Calculations on Sr3Ga2S6 in C2/c with DFT-r2SCAN yield an electron effective mass along the b axis of 0.51 m_e, an electron mass 19° off the [101] direction of 0.78 m_e and an electron mass 19° off the [101̄] direction of 3.5 m_e.